According to DFT-r2SCAN, the (Al_Ga–N_i) defect complex in wurtzite GaN (charge +3, C3v symmetry, local vibrational mode: the 5th highest of 6, in a phonon gap) (remark: its lab check passed, but had no case like this) has a harmonic wavenumber shift Δν for ¹⁵N-for-¹⁴N substitution at the defect's nitrogen atom of -0.9 cm^-1 and a harmonic ¹⁴N → ¹⁵N isotope shift for an N atom 2.18 Å from the defect Al atom of -8.8 cm^-1.
According to DFT-r2SCAN, the (Si_In–V_In) defect complex in zinc-blende InP (charge -1, C1 symmetry, local vibrational mode: the 6th highest of 7, in a phonon gap) (remark: its lab check passed, but had no case like this; a nearby empty level may soften the modes too much) has a change in harmonic wavenumber when the defect's silicon-28 atom is replaced by silicon-30 of -2.1 cm^-1.